Simulation summary

- Ca1 O2 Sr1 [R-3m], at 6 GPa: DFT-PBE volume change -5.513 %
- Hg1 Mg1 Se2 [R3m], -0.8% biaxial strain in the (0001) plane: MACE-MPA-0 (machine-learned potential) lowest q = 0 optical phonon frequency ν_opt (minus sign if imaginary) 36.01 1/cm